Simulation summary

| Crystal | Case | Functional | Remark | Result |
|---|---|---|---|---|
| the aqueous oxidation of the Si-H bond of SiH2(NH2)-H (a cluster model of hydrogen-rich nitride or polysilazane) by HO2⁻ | 3 further explicit waters, etchant at 1 mol/L, multistep oxidation | ωB97M-V/C-PCM//B3LYP-D4 | this method missed its lab check; probably overstates the barrier, as another protonated group would leave first; probably too high, as this functional overestimates saddles with a long O-O bond | effective activation Gibbs energy at 25 °C (maximum rise above the lowest preceding minimum, reactants included) 67.3 kJ mol⁻¹; log10 of the per-bond transition state theory rate in s⁻¹ at 25 °C in 1 M etchant 1.0 |
| reaction SiF3-OSn(OH)3 + H2O (aqueous Si–O cleavage, Sn silicate cluster model) | 3 additional explicit water molecules, pure water, associative mechanism | LC-ωPBE-D3(BJ)/SMD//B3LYP-D4 | this method missed its lab check; the metal has fewer neighbors than in many solids, so may react far more easily than its film; the metal may hold too few waters; forms with a further bridge, which can be much lower, were left out | effective activation Gibbs energy at 25 °C (maximum rise above the lowest preceding minimum, reactants included) 34.1 kJ mol⁻¹; log10(k_Eyring/s⁻¹) per bond at 25 °C in pure water 6.8 |
| the aqueous cleavage of the Si-N bond of Si(SiH3)3-NHSiH3 (a cluster model of silicon-rich nitride) by OH⁻ | 3 further explicit waters, etchant at 1 mol/L, associative path | ωB97M-V/SMD//B3LYP-D4 | this method missed its lab check; ωB97M-V's Si-N barriers are far below those from measured etch rates | effective activation Gibbs energy at 25 °C (maximum rise above the lowest preceding minimum, reactants included) 59.9 kJ mol⁻¹; log10 of the per-bond transition state theory rate in s⁻¹ at 25 °C in 1 M etchant 2.3; Eyring log(k2/M⁻¹ s⁻¹) per bond at 25 °C and infinite dilution 2.3 |
| the aqueous cleavage of the Si-N bond of Si(NH2)2F-N(SiH3)2 (a cluster model of silicon nitride) by H3PO4 with H3O⁺ | 3 further explicit waters, etchant at 1 mol/L, its parts already together, associative path | ωB97M-V/C-PCM//B3LYP-D4 | this method missed its lab check; probably overstates the barrier, as another protonated group would leave first; ωB97M-V's Si-N barriers are far below those from measured etch rates | effective activation Gibbs energy at 25 °C (maximum rise above the lowest preceding minimum, reactants included) 38.9 kJ mol⁻¹; log10 of the pseudo-first-order Eyring rate constant per bond in s⁻¹ at 25 °C and 1 mol/L preassociated etchant 6.0 |
| aqueous cleavage of the Si-O bond of Si(OSi(OH)3)2(OH)-OSi(OH)3 (a cluster model of SiO2) by water (helped by H3PO4) | microsolvated by 3 extra waters, 1 mol/L etchant, associative route, not the most favorable path found | ωB97M-V/SMD//B3LYP-D4 | this method missed its lab check | effective activation Gibbs energy at 25 °C (maximum rise above the lowest preceding minimum, reactants included) 87.1 kJ mol⁻¹ |
| Si–Si bond cleavage by aqueous OH⁻ at the (111)-like Si(OH)-Si corner site of the H-terminated Si10 cage cluster | 3 extra explicit H2O, [etchant] = 1 M, associative pathway | PBE0-D3(BJ)/SMD//B3LYP-D4 | this method missed its lab check | effective activation Gibbs energy at 25 °C (maximum rise above the lowest preceding minimum, reactants included) 64.9 kJ mol⁻¹; log10 of the per-bond transition state theory rate in s⁻¹ at 25 °C in 1 M etchant 1.4 |
| aqueous-phase scission of the silicon–germanium bond in SiH2(GeH3)-GeH3 (a molecular model for SiGe) by the OH⁻ ion | 6 additional explicit water molecules, 1 M etchant, direct pathway without an adduct, not the lowest path found | ωB97M-V/C-PCM//B3LYP-D4 | this method missed its lab check; ωB97M-V's barriers for Ge and SiGe are far above those from measured etch rates | effective activation Gibbs energy at 25 °C (maximum rise above the lowest preceding minimum, reactants included) 50.3 kJ mol⁻¹ |
| aqueous YF2(H2O)-OY(OH)2(H2O) + F⁻ reaction (Y–O cleavage, Y2O3 cluster model) | 3 additional explicit waters, etchant concentration 1 mol/L, via initial coordination of the entering group to the metal | r²SCAN-D4/SMD//B3LYP-D4 | this method missed its lab check; the metal has fewer neighbors than in many solids, so may react far more easily than its film; the metal may hold too few waters; ωB97M-V's barriers on metals are below measured ones; forms with a further bridge, which can be much lower, were left out | effective activation Gibbs energy at 25 °C (maximum rise above the lowest preceding minimum, reactants included) 36.5 kJ mol⁻¹; log10 of the per-bond transition state theory rate in s⁻¹ at 25 °C in 1 M etchant 6.4 |
| aqueous oxidation of the Si-P bond of SiH2(OH)-PH2 (a cluster model of phosphorus-doped silicon) by peracetic acid with HF | 3 further explicit waters, etchant at 1 mol/L, its parts already together, a second alternative to the lowest path found, multistep oxidation | r²SCAN-D4/SMD//B3LYP-D4 | this method missed its lab check; the vibrations don't confirm a saddle | effective activation Gibbs energy at 25 °C (maximum rise above the lowest preceding minimum, reactants included) 48.5 kJ mol⁻¹ |
| ring opening of SiH2(SiH2)5 (an amorphous Si cluster model) by HF2⁻ in aqueous solution at the Si-Si bond of SiH2-SiH2 | microsolvated by 3 extra waters, 1 mol/L etchant, associative route, not the most favorable path found | r²SCAN-D4/SMD//B3LYP-D4 | this method missed its lab check | effective activation Gibbs energy at 25 °C (maximum rise above the lowest preceding minimum, reactants included) 103.0 kJ mol⁻¹ |
| aqueous oxidation of the Si-Si bond of Si(AsH2)(SiH3)(OH)-SiH3 (a cluster model of silicon with arsenic) by H2O2 | 3 additional explicit water molecules, 1 M etchant, stepwise oxidation | ωB97M-V/SMD//B3LYP-D4 | this method missed its lab check | effective activation Gibbs energy at 25 °C (maximum rise above the lowest preceding minimum, reactants included) 93.0 kJ mol⁻¹; log10 of the per-bond transition state theory rate in s⁻¹ at 25 °C in 1 M etchant -3.5; Eyring log(k2/M⁻¹ s⁻¹) per bond at 25 °C and infinite dilution -3.5 |
| wet-etch reaction in which aqueous OH⁻ breaks the Ge-Ge bond of germanium modeled as a Ge(GeH3)(OH)2-GeH3 cluster | 6 extra explicit H2O, [etchant] = 1 M, associative pathway | r²SCAN-D4/SMD//B3LYP-D4 | this method missed its lab check; ωB97M-V's barriers for Ge and SiGe are far above those from measured etch rates | effective activation Gibbs energy at 25 °C (maximum rise above the lowest preceding minimum, reactants included) 60.1 kJ mol⁻¹; log10 of the per-bond transition state theory rate in s⁻¹ at 25 °C in 1 M etchant 2.3 |
| aqueous TaO(OH)2-OTaO(OH)2 + F⁻ reaction (Ta–O cleavage, Ta2O5 cluster model) | 6 additional explicit waters, etchant concentration 1 mol/L, via initial coordination of the entering group to the metal | ωB97M-V/SMD//B3LYP-D4 | this method missed its lab check; the metal has fewer neighbors than in many solids, so may react far more easily than its film; the metal may hold too few waters; ωB97M-V's barriers on metals are below measured ones; forms with a further bridge, which can be much lower, were left out | effective activation Gibbs energy at 25 °C (maximum rise above the lowest preceding minimum, reactants included) 56.0 kJ mol⁻¹; log10 of the per-bond transition state theory rate in s⁻¹ at 25 °C in 1 M etchant 3.0 |